- trigonal Ag2In2MgSr in P-3m1, trigonal, +0.5% biaxial strain parallel to (0001): HSE12s DOS within ~0.2 eV of EF 0.389 states/eV per atom, energy difference ΔE with respect to the unstrained lattice 0.516 meV atom⁻¹, avg. in-plane stress (+ = tension) 0.616 GPa